Simulation summary

potassium praseodymium sulfide KPrS₂ (space group R3̄m)
functional: rMS-RPBEl
remark: doubtful: the cells may be in different spin or electronic states, so their differences needn't come from the stated change
average DOS within approximately ±0.4 eV of the Fermi level: 0.782 states/eV per atom

tungsten vanadium selenide WV₃Se₈ (space group Cm)
functional: LDA
average DOS within approximately ±0.4 eV of the Fermi level: 0.645 states/eV per atom
largest single-site spin moment (m_max): 0.001 μB
electron spin polarization in an energy window around EF: -1.31 %

SrFeO₂Cl (space group C2/m), (010) slab, film thickness 7.8 Å
functional: PBEsol
remark: not the ground state
IP: 3.7 eV

Pd-Ag compound PdAg₂ (space group Pnma), (001) slab, film thickness 4.5 Å
functional: optB88-vdW
remark: doubtful
average DOS within approximately ±0.2 eV of the Fermi level: 0.409 states/eV per atom

CuAlSeS (space group Cc)
functional: r2SCAN
ρ: 4.208 g/cc
mean nearest-neighbor separation: 2.304 angstrom
cell length a: 7.695 angstrom
cell parameter along the b axis: 7.697 angstrom
unit-cell parameter c: 6.580 angstrom
cell angle beta (conventional cell): 125.3 °

FeSi-type PdAl, Cr-for-Al substitution, substitution level 1/16
functional: PBEsol
average DOS within approximately ±0.4 eV of the Fermi level: 0.333 states/eV per atom
electron spin polarization in an energy window around EF: 23.66 %
total spin moment ms of the cell: 2.516 μB
largest single-site spin moment (m_max): 3.036 μB

SrSiO₃ (strontium metasilicate) (space group P1̄), Y-for-Sr substitution (site 3 of 3), substitution level 1/6
functional: r2SCAN+rVV10
substitution energy: 1.4 eV

HoAuPb (space group F-43m), (110) surface, 4.8 Å film
functional: PBEsol
magnetic moment: 1.2 μ_B/atom